First-principles data

| Crystal | Case | Functional | Remark | Gibbs energy of the first transition state relative to the separated reactants (Ge-O forms and 2 H transfers, 25 °C) [kJ/mol] | Gibbs energy of the second transition state relative to the separated reactants (Ge-O breaks and 2 H transfers, 25 °C) [kJ/mol] |
|---|---|---|---|---|---|
| hydrolysis of the Ge–O bond in the SiGe cluster model GeH$_{2}$(SiH$_{3}$)-OH by H2O in aqueous solution | associative pathway in pure water, 3 extra explicit H2O | LC-ωPBE-D3(BJ)/SMD//B3LYP-D4 | this method missed its lab check; in ωB97M-V/SMD it lies below a neighboring minimum, so is no barrier from that side | 100.7 | 100.2 |